Computed values

When a single Al adatom at a B-type step on Al(111) with W in every other edge site is calculated with DFT (PBEsol) (remark: the same calculation in r2SCAN+rVV10 missed its lab check on metal adatoms; the added element's arrangement is assumed), the E_ad at the lower side of the step edge (isolated-atom reference, negative = stable) is -4.128 eV.
We ran r2SCAN+rVV10//rev-vdW-DF2 on RuH(PF3)4* → Ru(PF3)4* + H* on Ru(0001) (remark: the same calculation in rev-vdW-DF2 missed its lab check; a bond is so stretched that an adsorbate may be little more than its pieces) and found that its activation barrier relative to the adsorbed reactant is 0.07 eV.
When Zr–O bond cleavage in the zirconium silicate cluster model Zr(OH)3–OSi(OH)3 by HF with H3O⁺ in aqueous solution (3 further explicit waters, etchant at 1 mol/L, its parts already together, a path on which the metal first binds the new group) is calculated with PBE0-D3(BJ)/SMD//B3LYP-D4 (remark: this method missed its lab check; the change with temperature is unreliable; the metal has fewer neighbors than in many solids, so may react far more easily than its film; the metal may hold too few waters; ωB97M-V's barriers on metals are below measured ones; forms with a further bridge, which can be much lower, were left out), the common logarithm of the transition-state theory (TST) rate per bond per second with 1 molar pre-associated etchant at 80 °C is 3.9.
When the reaction Al(CH3CH(CH2)CH3)2* → Al(CH3CH(CH2)CH3)* + CH3CH(CH2)CH3* on Al/Cu-terminated θ-CuAl2(101) is calculated with harmonic transition-state theory on optB88-vdW//rev-vdW-DF2 (remark: the same calculation in rev-vdW-DF2 missed its lab check on barriers), the log10(k_f/s⁻¹) at 200 °C is 6.4, the log10(k_f/s⁻¹) at 300 °C is 7.4, the log10(k_f/s⁻¹) at 400 °C is 8.2 and the lg(k_rev/s⁻¹) at 300 °C, site-normalised, unit coverages is 8.2.
We ran RPBE on r2SCAN geometries on one impact of a neutral 25 eV Ar atom on (0001) surface of α-quartz SiO2 with 9.7 geminal silanols per nm², after 9.7 OH/nm² have been substituted by F (incident along the normal, aimed at a point 0.1 Å from the highest Si atom, on a line that passes 0.91 Å from F 1.3 Å above the top and 0.10 Å from Si at the top, slab at 0 K, at the moment of the greatest force on the projectile) (remark: not checked against measurements; one trajectory, not a mean) and found that its potential energy V (zero for the slab at rest with the projectile far away) is 7.13 eV.
When the etch step (*Ge)3Ge(OCH3) + HCl(g) → (*Ge)2GeCl(OCH3) + *GeH (HCl breaking the Ge-Ge back bond) on Ge(111) capped by a monolayer of H, one on each topmost Ge (1.25 nm² cell) is calculated with transition-state theory on rev-vdW-DF2//r2SCAN+rVV10 (remark: r2SCAN+rVV10 missed its lab check on barriers), the log10 of the rate in s⁻¹ at which a free site reacts over the barrier with the gas at 1 Torr, 25 °C is -19.9, the log10 of the rate in s⁻¹ at which a free site reacts over the barrier with the gas at 1 Torr, 250 °C is -10.1, the log10 of the rate in s⁻¹ at which a free site reacts over the barrier with the gas at 1 Torr, 600 °C is -4.7, the log10 of the rate constant (s⁻¹) from the adsorbed state at 25 °C is -16.9, the log10 of the rate constant (s⁻¹) from the adsorbed state at 250 °C is -4.3 and the log10 of the rate constant (s⁻¹) from the adsorbed state at 600 °C is 2.5.
We ran ωB97M-V/SMD//B3LYP-D4 with no outer waters on [Ru(C2O4)(OH)(H2O)3]− in water (octahedral, singlet, ligand bound by 2 carboxyl O; ligand, in any protonation state: oxalate) and found that its Wiberg bond index between Ru and the carboxyl O of the ligand is 0.35, its WBI of the Ru–O(hydroxide) bond is 0.44, its WBI_min(Ru–OH2) is 0.22 and its largest Ru–water Wiberg bond order is 0.25.
We ran harmonic transition-state theory on RPBE//rev-vdW-DF2 on the reaction HCOOH* → HCO* + OH* on Rh(111) precovered with 3.0 PF3 per nm² (1.01 nm² cell) (remark: the barrier may be too high, as the path starts above the reactants' lowest state) and found that its log10(k_f/s⁻¹) at 200 °C is 2.7, its log10(k_f/s⁻¹) at 300 °C is 4.4, its log10(k_f/s⁻¹) at 400 °C is 5.5 and its lg(k_rev/s⁻¹) at 300 °C, site-normalised, unit coverages is 8.1.
When Os_{In} in cubic indium(III) oxide (on the In site with 6 O neighbours at a mean 2.19 Å, net spin 2 μB at charge +3 and 3 μB at charge +2, in a metastable form at charge +2) is calculated with DD-r2SCAN (remark: the host also self-traps holes; such barriers missed their lab check, and real ones can be far lower), the classical h⁺ capture barrier (CCD curve crossing, q_initial = +2) is 0.02 eV and the Marcus barrier for valence-band hole capture by the +2 charge state is 0.01 eV.
We ran r2SCAN meta-GGA on a near-interface Se–H complex (Se on the Si site) in SiO2/Si(001) (3.7 Å into the Si from interface 1) (remark: one site in one model; this method missed its lab check) and found that its r(Si-H) at charge +1 is 1.477 Å, its Si-H stretch harmonic vibrational frequency in the +1 charge state is 2226 cm-1, its Si-H stretching-mode wavenumber including anharmonicity, charge state +1 is 2150 cm-1, its harmonic ω(Si-D) at charge state +1 is 1602 cm-1 and its ν_anh(Si-D), charge +1 is 1562 cm-1.
When one Cd atom on a perfect, vacancy-free 1T-HfS2 ML sheet (freestanding) is calculated with HSE06+rVV10 on r2SCAN+rVV10 geometries (remark: the same calculation in r2SCAN+rVV10 missed its lab check; may not be converged), the transition-state energy relative to the isolated atom, for passage through the sheet is 4.80 eV.
We ran rev-vdW-DF2 on the reaction MoO2F2* → MoOF2* + O* on Mo(110) precovered with 10.7 CO per nm² (1.12 nm² cell) (remark: the layer rearranges into a higher form than its reference, and a lower one may exist) and found that its d(Mo–O) at the transition state for the bond being cleaved is 2.56 Å, its magnitude of the imaginary frequency at the transition state in the rigid-slab approximation is 69 cm-1, its net Bader charge on the adsorbate in the activated complex is -1.04 e and its E_ZPE(TS) − E_ZPE(IS) is 0.00 eV.